First-principles data

- trigonal MgYAl intermetallic in P31m, Sn incorporated on the Al sublattice (next to 3 Mg and 6 Y), 1 in 9: r2SCAN meta-GGA lattice constant a 7.384 Å, unit-cell parameter c 4.552 Å, average distance from the dopant site to its 9 nearest neighbors 3.105 Å, relative change in volume per atom 0.649 %
- monoclinic Ir$_2$O$_2$F$_3$ in C2/c, (001) face, 5.4 Å film: HSE06 hybrid DFT (remark: doubtful) calculated lowest direct bandgap 0.347 eV
- monoclinic FeTaNbO$_6$ (iron tantalum niobium oxide) in Cm: GGA-PBEsol maximum site-projected spin moment 3.545 μ_B, excess enthalpy over a mechanical mixture of C2/m FeNb$_2$O$_6$ and C2/m FeTa$_2$O$_6$ -0.702 meV per atom
- MgZn2O3 in P-3m1, (11-20) surface, 9.0 Å film: optB88-vdW ionization potential 5.03 eV